Simulation summary

1. amorphous oxide with a metal composition of In:Ga:Zn = 3:1:1, O atom (bonded to 2 In, 1 Ga and 1 Zn at 1.86 to 2.29 Å), defect-free, melt-quenched sample 1: r²SCAN with semicore states (remark: such values missed their lab check; a learned potential made the glass; the sign means little, as η is near 1) ¹⁷O quadrupolar coupling constant C_Q -3.09 MHz
2. the reaction AlH3(N(CH3)3)* → AlH2(N(CH3)3)* + H* on Ir(111) precovered with 11.6 F per nm², 1.03 nm² cell: harmonic transition-state theory on r²SCAN+rVV10//rev-vdW-DF2 (remark: the same calculation in rev-vdW-DF2 missed its lab check on clean surfaces' barriers; the saddle has no imaginary mode on a rigid slab; may be too fast, as any rise to the separated fragments isn't counted) common logarithm of the reaction probability per surface collision from the gas phase at 300 °C, layer blocking not included 0.0